First-principles data

Crystal; Space group; System; Functional; Remark; Result
Be3Cu5S6Se2; P3m1, no. 156; -; HSE06 hybrid DFT; -; DOS within ~0.4 eV of E_F 0.370 states/eV per atom
orthorhombic GeS; -; under uniaxial strain of +1.6% in the [001] direction; DFT-LDA; "doubtful: it relaxed to a cell whose proportions differ from the given one's by over 8%; without LO-TO splitting"; highest-frequency Γ mode without LO–TO splitting 317 1/cm
NbRu2; Fd-3m, no. 227; -; r2SCAN meta-GGA; -; volume per atom 15.4 A^3/atom
Rh3In4; R-3m, no. 166; -; DFT (PBEsol); -; formation energy -0.40 eV per atom
KNa2Au3SbP; R3m; -; revPBE0; -; calculated band gap 1.62 eV
ZrMo2VSi4; Pmm2, no. 25; -; PET-MAD-S 1.6 (machine-learned potential); -; "G_H 58.02 GPa; Hill-averaged Young's modulus 154.4 GPa; ν_H 0.331; longitudinal wave speed c_L in a polycrystal 6.105 km s⁻¹; transverse acoustic velocity v_T in polycrystalline form 3.071 km s⁻¹; θ_D^el 415.2 K"
Y2NiZnSi2; Pmm2, no. 25; at 5 GPa; HSE06 hybrid DFT; -; DOS within ~0.2 eV of E_F 0.411 states/eV per atom
Rb4ZnAs2; R-3m; -; LDA+SOC; -; calculated min. direct gap 0.464 eV